Simulation summary

formula & case & functional & remark & result \\
\hline
SiO2(101) (α-cristobalite, 4.9 single silanols/nm²) & band of the Hf-O stretch of OH bonded to Hf (mixed with the motion of the slab's own bonds; the highest in wavenumber of 3 such; one mode per cell) at the reacting site before the step Hf-O-H* + SiH(NMe2)3 → Hf-O-SiH(NMe2)2* + HNMe2 (earlier: HfCl4 binds at O-H and loses Cl as HCl, then H2O replaces the grafted group's Cl with OH, releasing HCl (three times)), 1.6 nm² surface cell & DFT (PBEsol) & not checked against measurements; less sure, as it couples to atoms that were held; rough, from few k-points & in-plane infrared intensity I_x + I_y per cell 100 km/mol \\
β-phase Si3N4 (0001) surface with areal densities of 6.0 NH2/nm² and 6.0 NH/nm² & band of the antisymmetric C-H stretch of CH3 bonded to N (the higher in wavenumber of 2 such; one mode per cell) at the reacting site before the step N-Hf(NH2)(NEtMe)2* + NH3 → N-Hf(NH2)2(NEtMe)* + HNEtMe (earlier: Hf(NEtMe)4 binds at N-H and loses NEtMe as HNEtMe, then NH3 replaces the grafted group's NEtMe with NH2, releasing HNEtMe), 1.5 nm² surface cell & DFT (PBEsol) & not checked against measurements; rough, from few k-points & in-plane infrared intensity I_x + I_y per cell 16 km/mol \\
otherwise H-terminated Si(111) & band of the Si-B stretch of BH3 bonded to Si (one mode per cell) at the reacting site after the step B2H6(g) → BH3* + BH3(g) (at two neighbouring top atoms (bare Si and bare Si)), 1.2 nm² surface cell & r2SCAN+rVV10 & not checked against measurements; the product may have lower forms & surface-normal component of the infrared intensity per cell 2.9 km/mol \\